{"formula": "bare TiN(100)", "case": "MoF6 adsorbed on a full inhibitor layer of bis(dimethylamino)dimethylsilane (bound by SiMe2(NMe2)2 → SiC4H12N* + C2H6N*; 1.1 per nm²), less one molecule per cell,, 1.78 nm² cell", "xc": "r²SCAN+rVV10", "d_min(F_molecule–Ti_surface) [Å]": 2.00, "vertical distance of the precursor's Mo above the undisturbed layer's highest heavy atom [Å]": -0.5, "Bader charge of the adsorbate [e]": -1.71}